Computed values

Within r²SCAN + spin-orbit coupling, mobile electrons in CaSr2Ba3Te6 (C2/m, monoclinic) is found to have a maximum S²σ/τ at 300 K of 10 ×10¹⁰ W/(m K² s), a maximum S²σ/τ at 600 K of 28 ×10¹⁰ W/(m K² s) and a maximum S²σ/τ at 900 K of 47 ×10¹⁰ W/(m K² s).

Within r²SCAN + spin-orbit coupling, hole-type charge carriers in BaAs2 (Pc, monoclinic) (remark: The undoped crystal's own electrons and holes change the coefficient by 10 μV/K or more up to 10¹⁹ per cm³ at 600 K and up to 10²⁰ at 900 K, and the second set's often at heavier doping and lower temperature too. Those values, of which some even have their sign reversed, hang on the gap, and on giving electrons and holes the same relaxation time. r2SCAN usually makes a gap too narrow. HSE06 gives these bands a gap of 0.82 eV) is found to have a maximum S²σ/τ at 300 K of 14 ×10¹⁰ W/(m K² s), a maximum S²σ/τ at 600 K of 23 ×10¹⁰ W/(m K² s) and a maximum S²σ/τ at 900 K of 29 ×10¹⁰ W/(m K² s).

Electrons in C2H8Li2N10O3 (P-1) was studied in HSE06 + spin-orbit coupling (remark: The electrons are so heavy that they may hop rather than move in bands, which the calculation assumes), where its maximum S²σ/τ at 300 K equals 4.9 ×10¹⁰ W/(m K² s), its maximum S²σ/τ at 600 K equals 4.9 ×10¹⁰ W/(m K² s) and its maximum S²σ/τ at 900 K equals 4.2 ×10¹⁰ W/(m K² s).

Within r²SCAN + spin-orbit coupling, electrons in PtSeS (P3m1) (remark: The undoped crystal's own electrons and holes change the coefficient by 10 μV/K or more up to 10¹⁸ per cm³ at 300 K, up to 10¹⁹ at 600 K and up to 10²⁰ at 900 K, and the second set's often at heavier doping and lower temperature too. Those values hang on the gap, and on giving electrons and holes the same relaxation time. r2SCAN usually makes a gap too narrow. HSE06 gives these bands a gap of 0.58 eV) is found to have a max. power factor/τ (Seebeck magnitude ≥ 100 μV/K, T = 300 K) of 40 ×10¹⁰ W/(m K² s).

Mobile electrons in BaP2F12 (P-4m2, tetragonal) was studied in HSE06 + spin-orbit coupling, where its maximum S²σ/τ at 300 K equals 3.3 ×10¹⁰ W/(m K² s), its maximum S²σ/τ at 600 K equals 9.2 ×10¹⁰ W/(m K² s) and its maximum S²σ/τ at 900 K equals 16 ×10¹⁰ W/(m K² s).

Mobile electrons in La2SrO4 (Fd-3m, cubic) was studied in HSE06 + spin-orbit coupling, where its max. power factor/τ (Seebeck magnitude ≥ 100 μV/K, T = 300 K) equals 3.2 ×10¹⁰ W/(m K² s) and its max. power factor/τ (Seebeck magnitude ≥ 100 μV/K, T = 600 K) equals 23 ×10¹⁰ W/(m K² s).

Within r²SCAN + spin-orbit coupling, mobile electrons in WCa2O5 (P2_1/c, monoclinic) is found to have a maximum S²σ/τ at 300 K of 15 ×10¹⁰ W/(m K² s), a maximum S²σ/τ at 600 K of 25 ×10¹⁰ W/(m K² s) and a maximum S²σ/τ at 900 K of 27 ×10¹⁰ W/(m K² s).

Electrons in MgHg3Te4 (I-42m) was studied in r²SCAN + spin-orbit coupling (remark: The undoped crystal's own electrons and holes change the coefficient by 10 μV/K or more up to 10¹⁸ per cm³ at 600 K and up to 10¹⁸ at 900 K, and the second set's often at heavier doping and lower temperature too. Those values hang on the gap, and on giving electrons and holes the same relaxation time. r2SCAN usually makes a gap too narrow. HSE06 gives these bands a gap of 0.54 eV), where its maximum S²σ/τ at 300 K equals 0.62 ×10¹⁰ W/(m K² s), its maximum S²σ/τ at 600 K equals 1.9 ×10¹⁰ W/(m K² s) and its maximum S²σ/τ at 900 K equals 4.6 ×10¹⁰ W/(m K² s).